{"formula": "PtSe2", "sg": "R-3m", "case": "at 1 GPa", "xc": "HSE06+D3(BJ)", "remark": "without LO-TO splitting", "ω_max(Γ) [1/cm]": 247}
{"formula": "ordered Mg0.5Zn0.5Te", "sg": "R3m", "xc": "MS0", "atomic volume [Å3/atom]": 31}
{"formula": "wurtzite SeZn", "sg": "P6_3mc", "xc": "DD-RSH-CAM", "theoretical band gap Eg [eV]": 2.9, "experimental value": "band gap 2.83 eV (wurtzite)"}
{"formula": "Pb2S2SeZn", "sg": "C2/c", "xc": "MACE-MPA-0 (machine-learned potential)", "atomic volume [Å3/atom]": 25}
{"formula": "BiNa7O6", "sg": "R3", "xc": "DFT (PBEsol)", "bulk modulus K [GPa]": 59}
{"formula": "ordered MnAs1.5P2.5", "sg": "P1", "xc": "DFT (r2SCAN)", "lowest optical phonon frequency at Γ (imaginary shown as negative) [1/cm]": 132.6}
{"formula": "RbCsPdC2", "sg": "P3m1", "xc": "DFT (PBEsol)", "CBM effective mass [m₀]": 0.50}
{"formula": "Ba3CaFe2Se9", "sg": "P3m1", "xc": "PBEsol+SOC", "remark": "not the ground state", "magnetic moment [Bohr magnetons per atom]": 0.0}
{"formula": "BaCd2PtSi", "sg": "I4mm", "xc": "optB86b-vdW", "atomic volume [Å3/atom]": 24}
{"formula": "MnNiP4", "sg": "P2/m", "xc": "hybrid DFT (HSE06)", "bulk modulus K [GPa]": 181}
{"formula": "MoNbV2", "sg": "P4/mmm", "case": "in the V2NbFe lattice", "xc": "DFT (r2SCAN)", "nearest-neighbor distance averaged over all atoms [Å]": 2.631, "average of the 8 shortest interatomic distances from the Mo site [Å]": 2.613}
{"formula": "Pb3Pt5", "sg": "Cmmm", "xc": "hybrid DFT (HSE06)", "mean density of states in a window of roughly ±0.2 eV centred on EF [states/eV per atom]": 0.364}
{"formula": "GaPSSe3", "sg": "P1", "xc": "PBE0", "theoretical minimum direct band gap [eV]": 3.721}
{"formula": "Co3GeNiSi3", "sg": "R3", "xc": "PET-OMat-S (machine-learned potential)", "remark": "without LO-TO splitting", "ω_max(Γ) [1/cm]": 406}
{"formula": "Al5Cu3", "sg": "Fmm2", "xc": "DFT (PBEsol)", "intrinsic resistivity at 300 K [μΩ·cm]": 7}
{"formula": "SrIrRhO6", "sg": "P312", "xc": "MVS", "mean density of states in a window of roughly ±0.2 eV centred on EF [states/eV per atom]": 0.512, "degree of spin polarisation around EF [%]": 59.45, "maximum atom-resolved spin moment [μB]": 1.030}
{"formula": "SnSi3", "sg": "Pmmn", "xc": "GFN1-xTB (tight binding)", "remark": "without LO-TO splitting", "ω_max(Γ) [1/cm]": 489}
{"formula": "GeO7Sc2Ti", "sg": "Cm", "xc": "DFT (r2SCAN)", "enthalpy of formation [eV atom⁻¹]": -3.2}
{"formula": "ordered AlTe0.75Se0.25At", "sg": "P1", "xc": "HSE06+D3(BJ)", "enthalpy of formation [eV atom⁻¹]": -0.7}
{"formula": "Al6Si5", "sg": "R-3c", "case": "under biaxial strain of -2.4% in the (0001) plane, other dimensions fixed", "xc": "MS-B86bl", "theoretical band gap Eg [eV]": 0.6}
{"formula": "BeCdGe2P4", "sg": "I-4", "xc": "TM", "remark": "doubtful", "CBM effective mass [m₀]": 0.43}
{"formula": "AsB4P2Sb", "sg": "Amm2", "case": "at 5 GPa", "xc": "DFT (r2SCAN)", "a-axis length [Å]": 3.334, "b-axis length [Å]": 6.679, "c lattice constant [Å]": 9.499, "mass density [g cm⁻³]": 4.740, "nearest-neighbor distance averaged over all atoms [Å]": 2.002, "shortest As nearest-neighbour distance [Å]": 2.054}
{"formula": "BaGaIrNi", "sg": "R3m", "xc": "DFT (PBEsol)", "atomic volume [Å3/atom]": 22}
{"formula": "La5PdSn2", "sg": "I4/mmm", "xc": "PET-OMAD-S (machine-learned potential)", "G_VRH [GPa]": 17.40, "VRH-averaged elastic modulus E [GPa]": 46.96, "highest Γ-point phonon frequency of the simulation cell [1/cm]": 134.6, "Poisson's ratio (Hill)": 0.350, "longitudinal wave velocity of the polycrystalline aggregate [km/s]": 3.134, "polycrystalline transverse sound velocity [km/s]": 1.507}